Computed values

According to PET-MAD (a learned potential), N migration along O-Si⁴⁺-S (S substituting for O) at the Si(111)/SiO₂ interface (model A, around site 2, Si-O-Si angles 117° and 120°) has a hop reaction energy (EFS − EIS) of -1.90 eV and a migration barrier Em of 1.51 eV.

At the r2SCAN (CP2K, relaxed) level, the nitrogen jump from one O-site CH₂ to another via Si⁴⁺, around site 42 (Si-O-Si bond angles 164° and 121°) in model A of the Si(110)/SiO₂ interface strained by -1.2% shows a hop reaction energy (EFS − EIS) of -0.567 eV and a migration barrier Em of 3.25 eV.

At the PET-MAD (a learned potential) level, the N jump between two O neighbors of Si⁴⁺ in Si(111)/SiO₂ interface model A (site 1, Si-O-Si bond angles of 117° and 117°) shows a hop reaction energy (EFS − EIS) of -0.184 eV and a migration barrier Em of 1.75 eV.

At the PET-MAD (a learned potential) level, N hopping along Si¹⁺-B(for O)-Ge(for Si³⁺) at a Si(001)/SiO2 interface, model B (across 31: Si-O-Si 167°) at +8.5% strain shows a hop reaction energy (EFS − EIS) of -0.107 eV and a migration barrier Em of 2.35 eV.

According to r2SCAN (CP2K, on a learned potential's structure), O migration along the Si⁰–Si²⁺–O path at the Si(001)/SiO₂ interface (model B, entry 30, Si–Si distance 2.37 Å, Si–O–Si angle 143°) has a hop reaction energy (EFS − EIS) of 5.77 eV and a migration barrier Em of 5.94 eV.

According to HSE06 (CP2K, on relaxed structures), the Si(001)/SiO₂ interface (model A, ε = +0.7%) with Si hopping via O-Si⁴⁺-O around site 18 (θ(Si-O-Si) = 144°, 154°) has a hop reaction energy (EFS − EIS) of 1.29 eV and a migration barrier Em of 1.90 eV.

At the PET-MAD (a learned potential) level, the germanium diffusion path following Si(IV)–O–Si(IV) unit 20 with a bridging angle of 129° in the amorphous SiO₂ network (model G) shows a hop reaction energy (EFS − EIS) of -0.370 eV and a migration barrier Em of 0.23 eV.

According to HSE06, Te migration at the Si(001)/SiO₂ interface along O-Si⁴⁺-AlH (AlH replacing O, model B, site 30, Si-O-Si angles 153° and 157°) has a hop reaction energy (EFS − EIS) of -2.12 eV and a migration barrier Em of 0.225 eV.

At the PET-MAD (a learned potential) level, the Tl jump between two O neighbors of Si⁴⁺ in Si(001)/SiO₂ interface model A (site 20, Si-O-Si bond angles of 144° and 132°) shows a hop reaction energy (EFS − EIS) of -6.19 eV and a migration barrier Em of 2.12 eV.

According to HSE06, C hopping along C(for Si³⁺)-C(for O)-C(for Si⁴⁺) at a Si(111)/SiO2 interface, model A (across 40: Si-O-Si 159°) has a hop reaction energy (EFS − EIS) of -0.00110 eV and a migration barrier Em of 0.0098 eV.

At the PET-MAD (a learned potential) level, B diffusion (q = +1) via O-Si⁴⁺-O around site 32 in thick, rough SiO₂/Si(001) interface model C (Si-O-Si bond angles of 147° and 149°) shows a hop reaction energy (EFS − EIS) of -1.14 eV and a migration barrier Em of 1.24 eV.

At the PET-MAD (a learned potential) level, S hopping along Si²⁺-O-Si⁴⁺ at a Si(001)/SiO2 interface, model A (across 6: Si-O-Si 136°) shows a hop reaction energy (EFS − EIS) of 0.272 eV and a migration barrier Em of 1.98 eV.

At the PET-MAD (a learned potential) level, Si migration along NH–Si⁴⁺–O (NH substituting for O) at the Si(001)/SiO₂ interface (model A, around site 28, Si–O–Si angles 148° and 148°) shows a hop reaction energy (EFS − EIS) of -0.731 eV and a migration barrier Em of 0.62 eV.

According to PET-MAD (a learned potential), C diffusion via CH₂–Si⁴⁺–CH₂ (CH₂ on O sites) around site 32 in Si(110)/SiO₂ interface model D (∠Si–O–Si = 158° and 128°) has a hop reaction energy (EFS − EIS) of 4.33 eV and a migration barrier Em of 4.60 eV.

According to PET-MAD (a learned potential), the O-Y-O migration pathway of Ga at the Si(110)–SiO₂ boundary with Y in place of Si⁴⁺ and -4.0% applied strain (structural model C, 123° and 144° Si-O-Si angles around site 1) has a hop reaction energy (EFS − EIS) of 0.622 eV and a migration barrier Em of 0.683 eV.

According to HSE06, Li hopping along Si⁰-Si³⁺-O at a thick Si(001)/SiO2 interface, model H (entry 22: Si-Si 2.42 Å, Si-O-Si 142°) has a hop reaction energy (EFS − EIS) of -0.199 eV and a migration barrier Em of 0.267 eV.

According to PET-MAD (a learned potential), Se hopping along Si¹⁺-Si³⁺-O at a Si(001)/SiO2 interface, model A (entry 48: Si-Si 2.38 Å, Si-O-Si 147°) has a hop reaction energy (EFS − EIS) of 3.48 eV and a migration barrier Em of 3.81 eV.

At the r2SCAN (CP2K, relaxed) level, the Si⁴⁺–O–Si⁴⁺ diffusion path of zinc across site 33 (Si–O–Si = 140°) in a-SiO₂ structure B at an applied strain of +6.0% shows a hop reaction energy (EFS − EIS) of 0.0519 eV and a migration barrier Em of 2.96 eV.

At the PET-MAD (a learned potential) level, As hopping along Si³⁺-O-Si⁴⁺ at a Si(110)/SiO2 interface, model A (across 6: Si-O-Si 131°) shows a hop reaction energy (EFS − EIS) of 0.191 eV and a migration barrier Em of 0.807 eV.

According to PET-MAD (a learned potential), O hopping along Si⁰-Si¹⁺-SiH2(for O) at a Si(111)/SiO2 interface, model E (entry 20: Si-Si 2.30 Å, Si-O-Si 127°) has a hop reaction energy (EFS − EIS) of 0.0237 eV and a migration barrier Em of 2.47 eV.

At the r2SCAN (VASP, on a learned potential's structure) level, P hopping along Si³⁺-S(for O)-Si⁴⁺ at a Si(001)/SiO2 interface, model B (across 10: Si-O-Si 138°) with charge +1 shows a hop reaction energy (EFS − EIS) of 0.148 eV and a migration barrier Em of 0.396 eV.

According to PET-MAD (a learned potential), the P jump between two O neighbors of Si⁴⁺ in Si(001)/SiO₂ interface model A (site 32, Si-O-Si bond angles of 167° and 165°) has a hop reaction energy (EFS − EIS) of 0.328 eV and a migration barrier Em of 0.886 eV.

At the PET-MAD (a learned potential) level, Se hopping along Si⁴⁺-N(for O)-Ge(for Si⁴⁺) in amorphous SiO2, model B (across 1: Si-O-Si 114°) shows a hop reaction energy (EFS − EIS) of -0.397 eV and a migration barrier Em of 0.969 eV.

According to PET-MAD (a learned potential), Si hopping along Si¹⁺-O-C(for Si⁴⁺) at a Si(110)/SiO2 interface, model A (across 28: Si-O-Si 150°) has a hop reaction energy (EFS − EIS) of -0.0989 eV and a migration barrier Em of 1.55 eV.

At the r2SCAN (CP2K, on a learned potential's structure, spin orbit: False) level, the aluminum jump along Ge-O-Si(IV), with Ge replacing Si(III), across the 159° Si-O-Si linkage no. 40 in model A of the Si(111)–SiO₂ interface shows a hop reaction energy (EFS − EIS) of 1.12 eV and a migration barrier Em of 1.48 eV.